Calculated properties

SiO2/Si0.5Ge0.5(001) strained to Si, Si dangling bond (backed by two Si and one Ge, a model of the Pb1 centre) near the interface, 1.0 Å into the Si0.5Ge0.5 from interface 1, total charge -1, reaction: Si-H + H in a bond of the channel → bare Si + H2 by HISS (remark: one path at one site in one model; the bonds that change differ from those named; the products have a lower arrangement; the same calculation in HSE06 missed its lab check) -> energy of the final state relative to the neutral dangling bond alone, H2 in the gas and an electron at the conduction edge of Si0.5Ge0.5 -0.01 eV